Simulation summary

When NaGdMgWO6 (space group P21) is calculated with r²SCAN, the ⟨q_Bader⟩(Na) is 0.89 e, the ⟨q_Bader⟩(Gd) is 2.18 e, the ⟨q_Bader⟩(Mg) is 1.77 e, the ⟨q_Bader⟩(W) is 3.12 e and the ⟨q_Bader⟩(O) is -1.33 e. When TaO₂I (space group Cmcm, #63) is calculated with r2SCAN with spin–orbit coupling, the magnitude of the valence-band spin splitting is 0.00 meV, the valence-band spin-splitting coefficient α is 0.00 eV Å, the conduction-band spin splitting Δc is 0.00 meV and the CB spin-splitting coefficient α is 0.00 eV Å. When ZnBaAsO (space group P3̄m1, #164) is calculated with r²SCAN, the ⟨q_Bader⟩(Ba) is 1.45 e, the ⟨q_Bader⟩(Zn) is 0.63 e, the ⟨q_Bader⟩(As) is -0.69 e and the ⟨q_Bader⟩(O) is -1.40 e. We ran r²SCAN on Zn₄AgSc (space group F4̄3m, #216) and found that its average volume per atom is 15.8 Å3/atom. When MgSn2Se4 (space group C2/m) is calculated with r2SCAN+rVV10, the average electron effective mass is 0.24 m0. We ran r²SCAN on Zn₄YbCa (space group Imm2, #44) and found that its unscreened Drude plasma energy is 3.92 eV, its lowest principal unscreened plasma frequency is 3.63 eV, its position of the lowest plasmon resonance is 12.22 eV, its plasmonic figure of merit −ε′/ε″ at 633 nm is 0.55, its solar absorptivity of the opaque material is 31 % and its luminous transmittance of a 10 nm thick film is 26 %. When Cu₂Pt₃Rh (space group P4/mmm, #123) is calculated with r²SCAN, the average volume per atom is 13.9 Å3/atom. When NbNiLaBaO₆ (space group P1, #1) is calculated with r2SCAN+U, the splitting between the top valence band and the next same-spin band is 0.04 eV. When double perovskite EuBa₂SbO₆ is calculated with r²SCAN, the ρ is 6.93 g/cc. In the lab, EuBa2SbO6 (Fm-3m) shows a density of 6.996 g/cm³. We ran r²SCAN on Ga₄Mg₂La (space group Immm, #71) and found that its shear modulus is 37.2 GPa, its modulus of elasticity is 92.9 GPa, its lateral contraction ratio ν is 0.25, its ρ is 5.06 g/cc, its inverse volume compressibility is 60.6 GPa and its elastic anisotropy (universal index) is 0.56. When Ag₂Mg₃La₂ (space group C2/m, #12) is calculated with r²SCAN, the shear modulus is 20.1 GPa, the modulus of elasticity is 52.8 GPa, the lateral contraction ratio ν is 0.32, the ρ is 5.22 g/cc, the inverse volume compressibility is 47.9 GPa and the elastic anisotropy (universal index) is 0.53. We ran r2SCAN+rVV10 shifted to the HSE06 gap on SnMg₂Br₆ (space group P3̄1m, #162) and found that its refractive index n (λ → ∞) is 2.02, its optical dielectric constant is 4.09, its n(589 nm) is 2.10, its Δn (long-wavelength limit) is 0.075, its optical birefringence at 589 nm is 0.082 and its constringence is 17. We ran r²SCAN on Cu₃LaSr₂O₇ (space group Pmmm, #47) and found that its mean Bader atomic volume of strontium is 16.6 Å3, its mean Bader atomic volume of lanthanum is 16.9 Å3, its mean Bader atomic volume of copper is 10.4 Å3 and its mean Bader atomic volume of oxygen is 12.5 Å3. When AgCs₆Cl₅ (space group C2/m, #12) is calculated with HSE06, the calculated direct band gap is 3.21 eV and the calculated band gap with SOC is 3.18 eV. When Ru₅NiSc₂B₂ (space group P4/mbm, #127) is calculated with r²SCAN, the interband ε2 at 0.5 eV is 92, the interband ε2 at 0.75 eV is 54, the interband ε2 at 1 eV is 57, the interband ε2 at 1.25 eV is 48, the interband ε2 at 1.5 eV is 47 and the interband ε2 at 2 eV is 19. We ran r2SCAN+rVV10 shifted to the HSE06 gap on GaK₄Cl₅ (space group I4/m, #87) and found that its energy at which direct absorption first reaches 1 per micrometre is 4.46 eV, its calculated E_onset − Eg is 0.01 eV, its energy at which direct absorption first reaches 10 per micrometre is 4.46 eV, its direct absorption coefficient at 589 nm is 0.00 per μm and its theoretical maximum power conversion efficiency of a 0.5 μm thick solar cell from direct absorption is 0.0 %. When Al₂Ca₅Ge₂N₈ (space group Pbcn, #60) is calculated with r²SCAN, the bulk modulus B is 128 GPa. When K2Co(CO3)2·4H2O (space group P21/c) is calculated with r2SCAN+U+rVV10 shifted to the HSE06 gap, the refractive index n (λ → ∞) is 1.56, the optical dielectric constant is 2.42, the n(589 nm) is 1.57, the Δn (long-wavelength limit) is 0.059, the optical birefringence at 589 nm is 0.062 and the constringence is 65. When InAu₂BaS₄ (space group I222, #23) is calculated with r2SCAN+rVV10, the plasma energy ħω_p is 2.09 eV, the RMS Fermi velocity is 3.52 ×10⁵ m/s, the electrical resistivity times electron MFP is 43.0 ×10⁻¹⁶ Ω m², the minimum plasma energy ħω_p is 1.91 eV, the largest principal value of ωp is 2.25 eV and the product of resistivity and electron mean free path along the most favourable axis is 39.7 ×10⁻¹⁶ Ω m². When NpNa₂KO₄ (space group Fmmm, #69) is calculated with r²SCAN, the closest Np–O contact distance is 1.97 angstrom, the closest Na–O contact distance is 2.38 angstrom and the closest K–O contact distance is 2.57 angstrom. When Ru₂MnNb (space group Fm3̄m, #225) is calculated with r²SCAN, the real part of the dielectric constant at a wavelength of 633 nm is 13 and the imaginary part of the dielectric constant at a wavelength of 633 nm is 30. When Nb₄BSe₅ (space group C2/m, #12) is calculated with r²SCAN, the bulk modulus B is 74 GPa. We ran r²SCAN on HfCeSr₄O₈ (space group P2/m, #10) and found that its ΔHf is -3.36 eV atom⁻¹. We ran r²SCAN on Sr2AgZnN (space group P21/m) and found that its per-atom electron population of the occupied Ag(4d) states is 9.9, its silver 4d band centre (filled states only, Fermi level at zero) is -5.05 eV, its per-atom electron population of the occupied Zn(3d) states is 10, its zinc 3d band centre (filled states only, Fermi level at zero) is -7.42 eV, its per-atom electron population of the occupied N(2p) states is 4.8 and its nitrogen 2p band centre (filled states only, Fermi level at zero) is -2.37 eV.